We ran RPBE on r2SCAN geometries on B on Ta's site in amorphous TaB2 (mean over sites) (remark: not checked against measurements; a learned potential made the glass; sites were chosen for an easy hop of the host's atom) and found that its jump barrier into an adjacent tantalum vacancy is 0.85 eV. When Ga on Ta's site in amorphous Ta50C25N25 (mean over sites) is calculated with DFT (r2SCAN) (remark: not checked against measurements; a learned potential made the glass; only 2 sites gave a value; sites were chosen for an easy hop of the host's atom), the jump barrier into an adjacent tantalum vacancy is 0.34 eV. We ran DFT (r2SCAN) on an Sb atom occupying an Ta site in amorphous TaB2 (sample mean, one value per site) (remark: not checked against measurements; a learned potential made the glass; some hops end in hardly any well; sites were chosen for an easy hop of the host's atom) and found that its jump barrier into an adjacent tantalum vacancy is 0.86 eV.